Computed values

Compound & Case & Functional & Remark & Result \\
\hline
adsorbate-free Si(100) with buckled Si-Si dimers in a p(2×2) arrangement & Cl atom (bonded to Si of the surface; one of 2 alike) of reacted HfCl4 (split into Cl2Hf (on Si) and 2 × Cl (on Si)), adsorbate coverage of 0.85 per nm² & PBEsol ΔSCF on r²SCAN+rVV10 geometries & not checked against measurements; other products may be lower & Cl 2p3/2 XPS chemical shift referenced to the Cl atom bonded to Hf in the free HfCl₄ molecule -2.28 eV \\
Ru(0001) with one hcp-bound O atom per four top-layer Ru atoms (2×2 periodicity) & Cl atom (bonded to Zr) of intact adsorbed ZrCl4, adsorbate coverage of 0.99 per nm² & r²SCAN ΔSCF on r²SCAN+rVV10 geometries & not checked against measurements & Cl 2p3/2 XPS chemical shift referenced to Cl bonded to Zr in the free ZrCl₄ molecule after addition of the adsorbate-free surface's work function -2.36 eV; Cl 2p3/2 XPS shift due to initial-state effects, relative to Zr-bound Cl in ZrCl₄ vapor, after adding the work function of the surface without adsorbate -0.47 eV; Cl 2p3/2 final-state shift (screening part only) vs. Zr-bonded Cl in ZrCl₄(g), after adding the adsorbate-free surface work function -1.89 eV \\
amorphous SiO2 with 4.1 OH per nm² & Cl atom (in ClZr; bonded to Zr) of the adsorbed product of the step O-H* + (O)2ZrCl2* → (O)3ZrCl* + HCl (earlier: ZrCl4 binds at O-H and loses Cl as HCl, then the grafted group loses Cl as HCl to another O-H), coverage 0.69 per nm² & HSE06 ΔSCF on r²SCAN+rVV10 geometries & not checked against measurements; one small patch, and a learned potential made the glass; the surface is metastable, as it has a lower form; the product may have lower forms & Cl 2p3/2 XPS chemical shift referenced to the Cl atom bonded to Zr in the free ZrCl₄ molecule -0.92 eV \\
bare (111)-oriented iridium surface & Cl atom (bonded to 3 Ir of the surface) of reacted SiMe2Cl2 (split into C2H6ClSi (on Ir) and Cl (on Ir)), adsorbate coverage of 0.98 per nm² & RPBE ΔSCF on r²SCAN+rVV10 geometries & not checked against measurements; other products may be lower & core-level Cl 2p3/2 binding-energy shift (relative to Cl bonded to Si in gaseous SiMe2Cl2, after adding the adsorbate-free surface's work function) -1.52 eV \\